First-principles data

Within HSE, SnMo3S2Te6 [#156] (remark: doubtful: it includes the strain energy of another functional's geometry) is found to have a ΔEf of -0.29 eV per atom. Within r²SCAN, Zr2Co2Sn [#127] (+3% [001] uniaxial strain) is found to have an average DOS within approximately ±0.2 eV of the Fermi level of 0.842 states/eV per atom, a strain energy of 5.318 meV per atom and an axial stress under uniaxial loading (tensile positive) of 3.247 GPa. Within HSE, Pb2SeBr2 [#166] (-1.2% [1-100] uniaxial strain) is found to have a calculated electronic band gap of 2.03 eV. Within PBEsol+DMFT, NdCo2Cd [#51] is found to have a max. long-lived d moment (PM state) of 0.746 μB, a maximum instantaneous local moment of a d shell of 1.569 μB and a quasiparticle mass enhancement of 2.145. Mo4Re [#87] was studied in r²SCAN, where its calculated electronic band gap equals 0.00 eV. Ir5GaAl4 [#123] (at the lattice parameters of Co5GaAl4) was studied in WC, where its average DOS within approximately ±0.2 eV of the Fermi level equals 0.213 states/eV per atom. Ta5Rh [#65] (uniaxially strained by +3% along [100], zero transverse strain) was studied in r²SCAN (remark: doubtful: the average over energy may be far from the value at the Fermi level itself, and can even change the other way), where its average DOS within approximately ±0.2 eV of the Fermi level equals 0.716 states/eV per atom. Within rev-vdW-DF2, SbH3 [#40] is found to have a mass per unit volume of 2.829 g/cc, a mean distance to the closest neighbouring atom of 1.738 angstrom, a lattice parameter c of 5.462 angstrom and a mean radius of the first coordination shell around the hydrogen site of 1.738 angstrom.